Simulation summary

| formula | space group | theory | remark | formation energy referenced to the P-1 phases of In2IBr and In2ICl [meV atom⁻¹] |
|---|---|---|---|---|
| In4I2BrCl | No. 8 | r2SCAN meta-GGA | doubtful: it includes the strain energy of another functional's geometry | -0.036 |